We ran PBEsol with spin-orbit coupling, self-consistent on tungsten iron boride (W2FeB2) in P4/mbm and found that its self-consistent anisotropy constant K in PBEsol is -3.11 MJ/m³ and its self-consistent anisotropy energy per magnetic atom in PBEsol is -1.02 meV.